Computed values

With r2SCAN+rVV10, we obtain for CF3COOH adsorbed on α-cristobalite SiO2(101) with 4.9 single silanols per nm² (coverage 0.61 per nm², intact) a surface distortion energy of 0.25 eV, an energy cost of distorting the adsorbate from its free geometry to its adsorbed geometry of 0.13 eV, an adsorbate-surface interaction energy E_int at the adsorbed geometry of -1.30 eV and an E_c^nl contribution to E_ads of -0.23 eV. With r2SCAN+rVV10, we obtain for (2,4-dimethylpentadienyl)(ethylcyclopentadienyl)ruthenium adsorbed on Mo(110), with half a layer of O in threefold hollows (2×1) (coverage 0.89 per nm², intact) a surface distortion energy of 0.04 eV, an energy cost of distorting the adsorbate from its free geometry to its adsorbed geometry of 0.13 eV, an adsorbate-surface interaction energy E_int at the adsorbed geometry of -1.41 eV and an E_c^nl contribution to E_ads of -0.90 eV. With r2SCAN+rVV10, we obtain for TiCl4 on the bare palladium (111) surface (coverage 0.95 per nm², intact) a surface distortion energy of 0.15 eV, an energy cost of distorting the adsorbate from its free geometry to its adsorbed geometry of 3.11 eV, an adsorbate-surface interaction energy E_int at the adsorbed geometry of -5.49 eV, an E_c^nl contribution to E_ads of -0.79 eV, a change in zero-point energy upon adsorption of 0.00 eV and a harmonic wavenumber of the highest-frequency adsorbate mode of 326 cm-1. With r2SCAN+rVV10, we obtain for MoO2Cl2* on β-Ga2O3(010) fluorinated with 2.9 on-top and 8.7 bridging F per nm² (coverage 0.73 per nm², intact) (remark: the surface is metastable, as it has a lower form) a surface distortion energy of 0.66 eV, an energy cost of distorting the adsorbate from its free geometry to its adsorbed geometry of 0.92 eV, an adsorbate-surface interaction energy E_int at the adsorbed geometry of -3.33 eV, an E_c^nl contribution to E_ads of -0.45 eV, a change in zero-point energy upon adsorption of 0.05 eV and a harmonic wavenumber of the highest-frequency adsorbate mode of 1054 cm-1. With r2SCAN+rVV10, we obtain for AlCl3 on the fully Si–H terminated 4H-SiC(0001) surface (coverage 1.02 per nm², intact) a surface distortion energy of 0.06 eV, an energy cost of distorting the adsorbate from its free geometry to its adsorbed geometry of 0.15 eV, an adsorbate-surface interaction energy E_int at the adsorbed geometry of -0.66 eV, an E_c^nl contribution to E_ads of -0.29 eV, a change in zero-point energy upon adsorption of 0.02 eV and a harmonic wavenumber of the highest-frequency adsorbate mode of 591 cm-1. With r2SCAN+rVV10, we obtain for MeCHO adsorbed on bare W(110) (coverage 0.88 per nm², intact) a surface distortion energy of 0.18 eV, an energy cost of distorting the adsorbate from its free geometry to its adsorbed geometry of 3.15 eV, an adsorbate-surface interaction energy E_int at the adsorbed geometry of -5.90 eV and an E_c^nl contribution to E_ads of -0.37 eV. Calculations on MoO2Cl2 adsorption on GaN(0001) covered by OH on 0.75 and H2O on 0.25 of the top Ga atoms (coverage 0.95 per nm², intact) with r2SCAN+rVV10 (remark: the slab has an unscreened polarization field; the surface is metastable, as it has a lower form; a bond of the surface opens) yield a surface distortion energy of 4.70 eV, an energy cost of distorting the adsorbate from its free geometry to its adsorbed geometry of 2.81 eV, an adsorbate-surface interaction energy E_int at the adsorbed geometry of -8.90 eV, an E_c^nl contribution to E_ads of -0.55 eV, a change in zero-point energy upon adsorption of 0.04 eV and a harmonic wavenumber of the highest-frequency adsorbate mode of 984 cm-1. Calculations on SiHCl3 adsorbed on TiN(111) terminated by a complete O layer on the sites of the next N layer (coverage 1.08 per nm², intact) with r2SCAN+rVV10 (remark: an idealized termination) yield a surface distortion energy of 0.00 eV, an energy cost of distorting the adsorbate from its free geometry to its adsorbed geometry of 0.00 eV, an adsorbate-surface interaction energy E_int at the adsorbed geometry of -0.41 eV, an E_c^nl contribution to E_ads of -0.33 eV, a change in zero-point energy upon adsorption of 0.01 eV and a harmonic wavenumber of the highest-frequency adsorbate mode of 2299 cm-1. Calculations on SiH3(NMe2) adsorbed on bare Si(100), with buckled dimers (p(2×2)) (coverage 0.85 per nm², intact) with r2SCAN+rVV10 (remark: at best metastable, as a reacted form is lower in r2SCAN+rVV10) yield a surface distortion energy of 0.41 eV, an energy cost of distorting the adsorbate from its free geometry to its adsorbed geometry of 0.58 eV, an adsorbate-surface interaction energy E_int at the adsorbed geometry of -2.79 eV and an E_c^nl contribution to E_ads of -0.39 eV. Calculations on OH adsorbed on chlorinated rutile TiO2(110) with 2.6 terminal and 2.6 bridging Cl per nm² (coverage 0.87 per nm², intact) with r2SCAN+rVV10 (remark: a bond of the surface opens) yield a surface distortion energy of 3.72 eV, an energy cost of distorting the adsorbate from its free geometry to its adsorbed geometry of 0.00 eV, an adsorbate-surface interaction energy E_int at the adsorbed geometry of -6.11 eV, an E_c^nl contribution to E_ads of -0.17 eV, a change in zero-point energy upon adsorption of 0.15 eV and a harmonic wavenumber of the highest-frequency adsorbate mode of 3552 cm-1. Calculations on TaF5 on the bare CoSi2(111) surface, terminated by a complete Si-Co-Si trilayer (coverage 0.91 per nm², intact) with r2SCAN+rVV10 (remark: partly dissociated, with a bond stretched by over 18%) yield a surface distortion energy of 0.27 eV, an energy cost of distorting the adsorbate from its free geometry to its adsorbed geometry of 5.34 eV, an adsorbate-surface interaction energy E_int at the adsorbed geometry of -7.21 eV, an E_c^nl contribution to E_ads of -0.42 eV, a change in zero-point energy upon adsorption of 0.02 eV and a harmonic wavenumber of the highest-frequency adsorbate mode of 701 cm-1. With r2SCAN+rVV10, we obtain for SiH3(NiPr2)/hydroxylated m-HfO2(-111), OH density 2.3 nm⁻² terminal and 2.3 nm⁻² bridging (coverage 0.76 per nm², intact) a surface distortion energy of 0.78 eV, an energy cost of distorting the adsorbate from its free geometry to its adsorbed geometry of 1.83 eV, an adsorbate-surface interaction energy E_int at the adsorbed geometry of -3.69 eV and an E_c^nl contribution to E_ads of -0.58 eV. With r2SCAN+rVV10, we obtain for GaBr3 adsorbed on the hydroxylated (0001) surface of α-Al2O3, with 15.3 bridging OH groups per nm² (coverage 0.73 per nm², intact) a surface distortion energy of 0.80 eV, an energy cost of distorting the adsorbate from its free geometry to its adsorbed geometry of 0.85 eV, an adsorbate-surface interaction energy E_int at the adsorbed geometry of -3.64 eV, an E_c^nl contribution to E_ads of -0.45 eV, a change in zero-point energy upon adsorption of 0.02 eV and a harmonic wavenumber of the highest-frequency adsorbate mode of 288 cm-1. With r2SCAN+rVV10, we obtain for vinyltrimethylsilane adsorbed on bare Cu(111) (coverage 1.14 per nm², intact) a surface distortion energy of 0.11 eV, an energy cost of distorting the adsorbate from its free geometry to its adsorbed geometry of 0.53 eV, an adsorbate-surface interaction energy E_int at the adsorbed geometry of -1.51 eV and an E_c^nl contribution to E_ads of -0.56 eV. With r2SCAN+rVV10, we obtain for SiH4 adsorbed on bare NiO(100) (coverage 0.73 per nm², intact) (remark: no Hubbard U) a surface distortion energy of 0.48 eV, an energy cost of distorting the adsorbate from its free geometry to its adsorbed geometry of 2.55 eV, an adsorbate-surface interaction energy E_int at the adsorbed geometry of -3.89 eV, an E_c^nl contribution to E_ads of -0.26 eV, a change in zero-point energy upon adsorption of 0.07 eV and a harmonic wavenumber of the highest-frequency adsorbate mode of 2150 cm-1. Calculations on MeNH2 adsorbed on bare RuAl(110) (coverage 1.00 per nm², intact) with r2SCAN+rVV10 yield a surface distortion energy of 0.08 eV, an energy cost of distorting the adsorbate from its free geometry to its adsorbed geometry of 0.02 eV, an adsorbate-surface interaction energy E_int at the adsorbed geometry of -1.46 eV and an E_c^nl contribution to E_ads of -0.23 eV. With r2SCAN+rVV10, we obtain for HCl on OH/H-terminated Ge(100)-(2×1), one of each per dimer, with the OH groups all on one side of the dimer row (coverage 0.78 per nm², intact) (remark: at best metastable, as a reacted form is lower in r2SCAN+rVV10) a surface distortion energy of 0.17 eV, an energy cost of distorting the adsorbate from its free geometry to its adsorbed geometry of 0.11 eV, an adsorbate-surface interaction energy E_int at the adsorbed geometry of -0.69 eV, an E_c^nl contribution to E_ads of -0.16 eV, a change in zero-point energy upon adsorption of 0.04 eV and a harmonic wavenumber of the highest-frequency adsorbate mode of 1794 cm-1. With r2SCAN+rVV10, we obtain for SiCl4 adsorption on hydroxylated hexagonal La2O3(0001), OH coverage 10.0 nm⁻² (coverage 0.83 per nm², intact) (remark: one of several forms of this termination; the surface is metastable, as it has a lower form; at best metastable, as a reacted form is lower in r2SCAN+rVV10; a bond of the surface opens) a surface distortion energy of 2.35 eV, an energy cost of distorting the adsorbate from its free geometry to its adsorbed geometry of 3.78 eV, an adsorbate-surface interaction energy E_int at the adsorbed geometry of -8.70 eV, an E_c^nl contribution to E_ads of -0.53 eV, a change in zero-point energy upon adsorption of 0.02 eV and a harmonic wavenumber of the highest-frequency adsorbate mode of 953 cm-1. With r2SCAN+rVV10, we obtain for EtOH adsorbed on bare monoclinic WO3(001) (coverage 0.92 per nm², intact) a surface distortion energy of 0.27 eV, an energy cost of distorting the adsorbate from its free geometry to its adsorbed geometry of 0.07 eV, an adsorbate-surface interaction energy E_int at the adsorbed geometry of -1.80 eV and an E_c^nl contribution to E_ads of -0.34 eV. Calculations on Ru(EtCp)2 adsorbed on fluorinated monoclinic ZrO2(-111), with 18.0 F per nm² (coverage 0.75 per nm², intact) with r2SCAN+rVV10 (remark: the surface is metastable, as it has a lower form) yield a surface distortion energy of 0.06 eV, an energy cost of distorting the adsorbate from its free geometry to its adsorbed geometry of 0.01 eV, an adsorbate-surface interaction energy E_int at the adsorbed geometry of -0.84 eV and an E_c^nl contribution to E_ads of -0.54 eV. With r2SCAN+rVV10, we obtain for HCl on a (2×2)-O overlayer at fcc hollows on Ir(111), θ_O = 1/4 ML (coverage 0.98 per nm², intact) (remark: at best metastable, as a reacted form is lower in r2SCAN+rVV10) a surface distortion energy of 0.07 eV, an energy cost of distorting the adsorbate from its free geometry to its adsorbed geometry of 0.01 eV, an adsorbate-surface interaction energy E_int at the adsorbed geometry of -0.71 eV, an E_c^nl contribution to E_ads of -0.23 eV, a change in zero-point energy upon adsorption of 0.06 eV and a harmonic wavenumber of the highest-frequency adsorbate mode of 2602 cm-1. Calculations on H2S on the bare silver (111) surface (coverage 0.87 per nm², intact) with r2SCAN+rVV10 yield a surface distortion energy of 0.01 eV, an energy cost of distorting the adsorbate from its free geometry to its adsorbed geometry of 0.00 eV, an adsorbate-surface interaction energy E_int at the adsorbed geometry of -0.43 eV, an E_c^nl contribution to E_ads of -0.19 eV, a change in zero-point energy upon adsorption of 0.04 eV and a harmonic wavenumber of the highest-frequency adsorbate mode of 2666 cm-1. Calculations on MgCp2 adsorbed on bare NiSi(010), in the setting Pnma, whose b is the shortest axis (coverage 0.89 per nm², intact) with r2SCAN+rVV10 (remark: partly dissociated, with a bond stretched by over 18%; the thin slab distorts; the surface is metastable, as it has a lower form; at best metastable, as a reacted form is lower in r2SCAN+rVV10) yield a surface distortion energy of 0.19 eV, an energy cost of distorting the adsorbate from its free geometry to its adsorbed geometry of 2.90 eV, an adsorbate-surface interaction energy E_int at the adsorbed geometry of -4.77 eV and an E_c^nl contribution to E_ads of -0.74 eV. Calculations on SiH3(NMe2) adsorbed on bare MgO(100) (coverage 0.71 per nm², intact) with r2SCAN+rVV10 yield a surface distortion energy of 0.48 eV, an energy cost of distorting the adsorbate from its free geometry to its adsorbed geometry of 2.34 eV, an adsorbate-surface interaction energy E_int at the adsorbed geometry of -4.05 eV and an E_c^nl contribution to E_ads of -0.38 eV.